Crystal, Space group, Case, Method, Result, lab value
O4SiSn, F222, -1% biaxial strain in the (001) plane, PBE+D3(BJ), energy relative to the unstrained structure 0.611 meV atom⁻¹; average in-plane stress (σ_xx + σ_yy)/2 (tensile > 0) -0.581 GPa, -
AsGa3P2, P3m1, -, GLLB-SC, m_h* (harmonic average over directions) 0.201 m_e, -
As2Pd2Sr, I4/mmm, -, GGA-PBE, a-axis length 4.441 Å; lattice constant c 10.36 Å; D_calc 7.319 g/cm3; mean nearest-neighbor separation 2.735 Å, "a = 4.383, c = 10.179 Å"
Ge4Ni2PdPt, Pm, -2.25% uniaxial strain along [010], GGA-PBEsol, calculated band-gap energy 0.00 eV, -
Al3N7Sc2Y2, R-3m, -, PET-MAD-S 1.6 (machine-learned potential), K_0 197 GPa, -
Mg2CdZnO4, P3m1, P3m1 order with 10% unlike pairs, mBJ, calculated band-gap energy 2.15 eV, -
HfSi8Ti2Zr, Amm2, +2% biaxial strain in the (001) plane, GGA-PBEsol, density of states N(E) averaged over approximately E_F ± 0.4 eV 0.294 states/eV per atom; energy relative to the unstrained structure 11.83 meV atom⁻¹; average in-plane stress (σ_xx + σ_yy)/2 (tensile > 0) 6.052 GPa, -
CdTe3Zn2, C2221, -, revPBE+D3, enthalpy of formation -0.31 eV atom⁻¹, -